gas-phase cleavage of the parent ion AlFBr⁺ into the fragment ion AlF⁺ and atomic Br; ωB97M-V//ωB97X-D3(BJ) (remark: not checked against measurements); E_diss at 0 K: 3.78 eV
Hf0.5Zr0.5O2 in the tetragonal P42/nmc structure with Sr replacing 6.25% of the cations, charge-balanced by vacancies on 3.12% of the O sites, fully relaxed, single Hf15Zr15Sr2O62 SQS; DFT-PBEsol (remark: the same calculation in r2SCAN+rVV10 missed its lab check; the tetragonal cell is distorted, and is tetragonal only on average); energy referenced to the polar Pca21 structure: -22.4 meV per formula unit
gaseous NiF(acac), name: (acetylacetonato)fluoronickel; ωB97M-V//ωB97X-D3(BJ); ground-state multiplicity: 3
Ga2O3 in the amorphous state, Ga atom (bonded to 4 O and 1 H; to 5 O without the defect; 1.82 Å from the defect) at an O vacancy holding two H (charge +2; as one H on metal and a hydroxyl; the missing O was bonded to 3 Ga; nearest metals Ga at 1.8 Å, Ga at 1.9 Å, Ga at 2.4 Å, Ga at 3.1 Å and Ga at 3.5 Å); DFT-r2SCAN (remark: not checked against measurements; a learned potential made the glass; without the cell's charged background, about 0.2 eV higher per unit of positive charge; with the core hole its sign may differ); Ga 1s binding energy shift without final-state effects, relative to the Ga average in the defect-free film: 0.60 eV; change in the atom's initial-state Ga 1s binding energy on introducing the defect: 0.68 eV
gas-phase protolysis MoOCl4 + (CH3)3CNH2 → MoO((CH3)3CNH)Cl3 + HCl; PBE0-D3(BJ)//ωB97X-D3(BJ) (remark: the same calculation in ωB97M-V missed its lab check on activation energies); ΔH‡(298 K) relative to separated reactants on the singlet surface: 16.4 kJ mol⁻¹
amorphous indium gallium oxide with an atomic In:Ga ratio of 1:1, O atom (bonded to 1 In and 2 Ga; 3.67 Å from the defect) at an O vacancy (charge +2; the missing O was bonded to 2 In and 1 Ga; nearest metals In at 2.1 Å, Ga at 2.5 Å, In at 2.6 Å, In at 3.2 Å and In at 3.3 Å); LAK on r²SCAN geometries (remark: such values missed their lab check; a learned potential made the glass; includes a lasting rearrangement of the glass); ¹⁷O quadrupole coupling constant (C_Q): 6.34 MHz
atomic N on the Ir(111) surface, 1.7 N atoms/nm², most stable site; rev-vdW-DF2; N vibrational frequency (lowest of three modes, frozen lattice): 464 cm-1; intermediate frequency among the three frozen-host vibrational modes of the nitrogen atom: 466 cm-1; N local vibrational mode (LVM) frequency, highest of three, host frozen: 541 cm-1
amorphous InGaZnO4 of low density (5.53 g/cm³), O atom (bonded to 1 In and 2 Ga; 3.60 Å from the defect) at interstitial H (charge -1; as a hydroxyl; nearest metals Ga at 2.4 Å, Zn at 2.5 Å, Zn at 2.5 Å, Zn at 2.9 Å and Ga at 3.1 Å); DFT-r2SCAN (remark: such values missed their lab check; a learned potential made the glass; it may ionize in a larger cell; metals trap two of the electrons, and in HSE06 such forms are almost never as stable as charge +1; includes a lasting rearrangement of the glass); ¹⁷O quadrupole coupling constant (C_Q): 5.06 MHz; asymmetry parameter of the nuclear quadrupole interaction: 0.23